1. MoZrTi2C4 (11-20) (space group #160), 7.8 Å film: LDA DOS within ~0.2 eV of E_F 0.376 states/eV per atom
2. ScMo2In4 (space group I4/mmm): MACE-MPA-0 (machine-learned potential) second-order elastic constant C44 31.18 GPa, highest Γ-point phonon frequency of the simulation cell 191.2 1/cm, Voigt-Reuss-Hill Poisson ratio ν_VRH 0.345
3. ordered Cd0.25Hg0.25Zn0.5Te (space group #8): r2SCAN+D3(BJ)-ATM volume per atom 31.4 Å³/atom
4. Cu2In (space group Cmcm), neutral Cu-on-In antisite, 36-atom cell: HSE12 DOS within ~0.4 eV of E_F 0.214 states/eV per atom
5. Pb6Se5 (space group C2/m), Ga substituting for Pb (site 2 of 2), 1 in 18: r²SCAN ΔE_sub 0.56 eV
6. Au2RhBa5 (010) (space group #55), 13.4 Å film: r2SCAN+SOC DOS within ~0.2 eV of E_F 0.794 states/eV per atom
7. PbAgCs2Cl6 (space group #87), neutral lead vacancy defect (Vac_{Pb}), 40-atom cell, from the pure elements: GGA-PBEsol (remark: doubtful) E_form 3.40 eV
8. TlCr3Se5 (space group P-1): HSE DOS within ~0.4 eV of E_F 0.019 states/eV per atom, maximum spin magnetic moment on a single atom 3.154 μ_B
9. CaCo2Si2 (space group I4/mmm), (100) surface, 5.8 Å film: HSE work function Φ 3.96 eV
10. In4Ga3P6As (space group R3m), Ge substituting for Ga (site 1 of 3), 1 in 9: OFR2 (remark: doubtful: it includes the strain energy of another functional's geometry) ΔE_sub 1.32 eV
11. MoW6Ta (space group #123): HISS DOS within ~0.4 eV of E_F 0.262 states/eV per atom
12. SnRh2 (110) (space group #62), 10.0 Å film: GGA-PBEsol surface energy σ 1.87 J/m2
13. AlGa3BAs5 (space group #44), lead substituting for aluminum (Pb_{Al}), 1 in 5: LDA (remark: doubtful: it includes the strain energy of another functional's geometry) ΔE_sub 2.12 eV
14. ordered Hf0.6Zr0.2Ti0.2Se2, two-dimensional (2D) nanosheet: vdW-DF-cx EA 5.40 eV
15. Sc5SiS4 (space group #87), nickel substituting for silicon (Ni_{Si}), 1 in 4: r²SCAN DOS within ~0.4 eV of E_F 0.397 states/eV per atom
16. MoV3 (110) (space group #225), 8.5 Å film: r2SCAN+SOC (remark: doubtful: it includes the strain energy of another functional's geometry) surface energy σ 2.69 J/m2
17. RhRuCaC2 (space group #119), silver substituting for ruthenium (Ag_{Ru}), 1 in 5: r2SCAN-L DOS within ~0.4 eV of E_F 0.312 states/eV per atom
18. Al6Cu2CoRu (space group #156), neutral copper vacancy defect (Vac_{Cu}) (next to 8 Al and 3 Ru), 40-atom cell: AM05 DOS within ~0.4 eV of E_F 0.422 states/eV per atom
19. Sr3Na3AsPSb (space group #174): GGA-PBEsol volume per atom 27.3 Å³/atom
20. SnCuPd2 (space group #123), neutral tin vacancy defect (Vac_{Sn}), 32-atom cell: GGA-PBEsol (remark: doubtful: the average over energy may be far from the value at the Fermi level itself, and can even change the other way) DOS within ~0.4 eV of E_F 0.333 states/eV per atom
21. Hf5FeSb2 (space group C2/c), Mo substituting for Fe, 1 in 4: N12 DOS within ~0.4 eV of E_F 0.903 states/eV per atom
22. Ti2MgC (10-10) (space group #194), 13.3 Å film: AM05 work function Φ 2.36 eV
23. ordered Sr0.5Ca0.5Ag (space group #51), neutral interstitial strontium (Sr_{i}), 32-atom cell, from the pure elements: PET-OMat-S (machine-learned potential) E_form 2.31 eV
24. NaTl2CrCl6 (space group P-3m1), (10-10) surface, 17.9 Å film: PBEsol+DMFT largest screened d-shell local moment in the paramagnetic phase 3.053 μ_B, largest equal-time local magnetic moment of any d shell 3.213 μ_B
25. InAl2B3P3Sb3 (space group #157): r²SCAN reciprocal of the direction-averaged inverse hole effective mass 0.263 mₑ, G_H 59.58 GPa, E_VRH 145.6 GPa, mixing enthalpy with respect to P3m1 InBPSb and P3m1 AlBPSb -5.459 meV per atom, Voigt-Reuss-Hill Poisson ratio ν_VRH 0.222, empirically predicted hardness H_V 8.996 GPa
26. MgBaAsF, thin film exposing the (100) face, about 11 Å thick (on the ordered crystal's own axes), with P for the outermost As: HLE16 ionization potential 4.28 eV
27. Sn3CdAt8 (space group #6): HSE electron effective mass 0.23 mₑ
28. Pd3S (space group #63), bismuth substituting for palladium (Bi_{Pd}) (9-fold site), 1 in 24: r2SCAN+SOC (remark: doubtful: it includes the strain energy of another functional's geometry) ΔE_sub 1.20 eV
29. TiMo7 (space group P4/mmm), neutral Mo vacancy (site 4 of 4), 32-atom cell, Ti-rich: GGA-PBEsol E_form 3.48 eV
30. LiIO3 (10-10) (space group #173), 9.4 Å film: GGA-PBEsol mean nearest-neighbour (NN) spacing 1.849 Å, separation of the film's two opposite outermost atomic planes 9.543 Å, shortest interatomic contact 1.789 Å
31. Rh5Ge3 (100) (space group #55), 10.8 Å film: r2SCAN+D3(BJ)-ATM work function Φ 4.51 eV
32. Al3MnBa (space group #221): HSE Voigt-Reuss-Hill Poisson ratio ν_VRH 0.204, longitudinal sound velocity v_l (polycrystalline) 5.903 km/s, polycrystalline shear wave velocity 3.598 km/s, elastic-constant Debye temperature T_D 429.0 K